DFT results

Within DD-PBE0 on HSE06 geometries, a Cl dopant on a C site neighboring a vanadium dopant on a Si site in 4H-SiC (4H polytype, charge 0, spin 1, on the quasi-cubic site of C and the quasi-cubic site of Si, about Cs symmetry, nucleus: Si with 4 C at 1.84 to 1.90 Å, 3.16 Å from the atom with the most spin, mean of 4 alike) is found to have a spin density integrated over the atom's Voronoi cell of 0.006 electrons.
The (Mg_Hf–Ta_Hf) defect complex in o-HfO2 [Pca21] (charge -2, spin 1/2, about C1 symmetry, nucleus: Ta with 7 O at 1.94 to 2.40 Å, part of the defect and with the most spin) was studied in r2SCAN on HSE06 geometries (remark: the electron may be partly the host's own), where its spin density integrated over the atom's Voronoi cell equals 0.677 electrons.